Calculated properties

tetragonal W5Si3 (100)/SiC (100) [F-43m] interface by r²SCAN+rVV10 with HSE06 band edges (remark: this method failed a lab check: a barrier's change between two metals on one substrate) -> barrier height Φ_Bn 0.37 eV, barrier height Φ_Bp 1.85 eV